Crystal & Case & Method & Remark & Result \\
\hline
the reaction MoO(NH2)Cl2* → MoO(HCl)(NH)Cl* on Mo/N-terminated β-Mo2N(001) & - & optB88-vdW//rev-vdW-DF2 & this method puts whole depositions too far uphill & reaction energy relative to isolated adsorbed species, without coadsorbate interactions 2.49 eV \\
MoO(C6H6)* → Mo(C6H6)* + O* on Mo(321) & - & r2SCAN+rVV10//rev-vdW-DF2 & this method puts whole depositions too far uphill & reaction energy relative to isolated adsorbed species, without coadsorbate interactions 0.26 eV \\
amorphous SiO2 surface with an OH density of 4.1 nm⁻² & reaction O-H* + Hf(NO3)4 → O-Hf(NO3)3* + HNO3, 1.45 nm² of surface per supercell & ωB97M-V//r2SCAN+rVV10 & not checked against measurements; one patch of a glass that a learned potential made; the slab has a lower form & energy of the adsorbed products relative to the separated reactants -0.98 eV; reaction energy including product desorption, relative to the separated reactants -0.33 eV; energy of the separated products relative to the separated reactants, with surface annealing -0.50 eV; desorption energy of the gaseous by-product 0.65 eV \\
H-covered Si0.75Ge0.25(001)-2×1, strained to the lattice of Si (−1.0%) & reaction H* + H* → H2(g) (recombinative desorption) at the two atoms of one dimer (Si-H and Si-H), 2.36 nm² cell & RPBE//r2SCAN+rVV10 & not checked against measurements; one random arrangement of the alloy & reaction energy with products at infinite separation 1.79 eV; reaction energy to the adsorbed products, before desorption 1.80 eV; desorption energy of the gaseous product -0.01 eV \\
CH2CHC(ads) → CH2CC(ads) + H(ads) on Al-terminated Al3Ti(110) & - & RPBE//rev-vdW-DF2 & not checked against measurements & reaction energy relative to isolated adsorbed species, without coadsorbate interactions 0.59 eV \\
adsorbate-free GaAs(001)-β2(2×4) & reaction AsH3(g) → AsH2* + H* (dissociative adsorption) at the two atoms of one dimer (bare As and bare As), dimer in the top layer, surface cell of 2.55 nm² & r2SCAN+rVV10 & not checked against measurements & product energy referenced to the separated reactants 1.28 eV \\
the reaction CH3NHCH2CH2N(CH3)CH3* → CH3N(CH3)CH2CH2NCH3* + H* on Ni/Si-terminated NiSi(111) & - & r2SCAN+rVV10//rev-vdW-DF2 & not checked against measurements & reaction energy relative to isolated adsorbed species, without coadsorbate interactions -0.72 eV \\
MoO(OH)(ads) → MoO2(ads) + H(ads) on Si-terminated Mo5Si3(110) & - & optB88-vdW//rev-vdW-DF2 & this method puts whole depositions too far uphill & reaction energy relative to isolated adsorbed species, without coadsorbate interactions -0.30 eV \\
bare Ru(0001) surface & reaction SiMe2(NMe2)2 → SiMe2(NMe2)* + NMe2* (SiMe2(NMe2)2 = bis(dimethylamino)dimethylsilane), 1.01 nm² of surface per supercell & rev-vdW-DF2//r2SCAN+rVV10 & not checked against measurements & energy of the adsorbed products relative to the separated reactants -1.92 eV \\
AlH2(N(CH3)2)(a) → AlH(N(CH3)2)(a) + H(a) on IrAl (110) with Al/Ir termination & - & RPBE//rev-vdW-DF2 & this method puts whole depositions too far uphill; a bond is so stretched that an adsorbate may be little more than its pieces & reaction energy relative to isolated adsorbed species, without coadsorbate interactions -0.21 eV \\
clean Si(001)-(2×1) & reaction C2H2(g) → C2H2* (addition to dangling bonds; one C atom bonds to each site) at neighbouring atoms of two dimers in one row (bare Si and bare Si), slab model with a 2.36 nm² lateral cell & rev-vdW-DF2//r2SCAN+rVV10 & not checked against measurements; a state with two lone dangling bonds may have a lower, spin-polarized form; other bonds change too & product energy referenced to the separated reactants -2.52 eV \\
reaction TiCpCl* → TiCl* + (Cp)* on Al-terminated γ-TiAl(110) & - & optB88-vdW//rev-vdW-DF2 & this method puts whole depositions too far uphill & reaction energy relative to isolated adsorbed species, without coadsorbate interactions 1.40 eV \\